Computed values

In5Al2As6Sb (Cm), neutral In antisite on the Al site (In_{Al}) (next to 4 As), 28-atom cell by r²SCAN → average outward displacement of the defect's nearest neighbors 0.141 Å, largest displacement of a host atom 0.154 Å
LaIr2Ga2 (P4/nmm), neutral Ir-on-La antisite, 30-atom cell by r²SCAN → average outward displacement of the defect's nearest neighbors -0.054 Å, largest displacement of a host atom 0.142 Å